First-principles data

With ensemble Monte Carlo (on r²SCAN's valleys corrected by HSE06), we obtain for 4H-SiC (bands: hse06, direction: fastest, kelvin: 300, field: 100, length: 50) a maximum of the electron velocity–field curve of 2.05 10⁷ cm/s, a field strength at which the electron drift velocity rises to 90% of its maximum of 200 kV/cm, a percentage fall in electron velocity from its maximum on doubling the field of 11 %, an electron drift velocity vd at E = 100 kV/cm of 1.61 10⁷ cm/s, an average energy per electron in an electric field of 100 kV/cm of 0.097 eV and an average electron velocity over the first 50 nm at 100 kV/cm of 1.53 10⁷ cm/s.
Calculations on rhombohedral ordered Ga0.5Al1.5O3 in R-3 (bands: hse06, direction: fastest, kelvin: 300, field: 100, length: 50) with ensemble Monte Carlo (on r²SCAN's valleys corrected by HSE06) yield a maximum of the electron velocity–field curve of 2.33 10⁷ cm/s, a field strength at which the electron drift velocity rises to 90% of its maximum of 670 kV/cm, an electron drift velocity vd at E = 100 kV/cm of 1.19 10⁷ cm/s, an average energy per electron in an electric field of 100 kV/cm of 0.057 eV, an average electron velocity over the first 50 nm at 100 kV/cm of 1.12 10⁷ cm/s and a μe along the field (Monte Carlo) of 290 cm2/V·s.